Calculated properties

tetragonal BiO2 (space group P4_2/mnm), relaxed from Imma by MACE-MPA-0 (machine-learned potential) -> energy relative to the rutile structure 0.00 meV/atom